Simulation summary

ZnCdS2(11-20) (space group R3m) (6.0 Å thick film) was studied in PBEsol+D3(BJ), where its electron affinity χ equals 4.04 eV.

Within optB86b-vdW, Sb at the Se position in a sheet of In2SeS (1 in every 8 substituted) (remark: doubtful) is found to have an electron affinity χ of 5.69 eV.

Within PBE, 4H-zinc monosulfide(11-20) (5.7 Å thick film) is found to have an electron affinity χ of 3.13 eV. When ZnS (phase not stated) is measured, the electron affinity is 3.8 eV.

Within PBE, a freestanding sheet of boron nitride (space group P-6m2) (2L) (remark: doubtful) is found to have an electron affinity χ of 1.40 eV. In experiments on BN (cubic, F-43m), the electron affinity is -0.3 eV.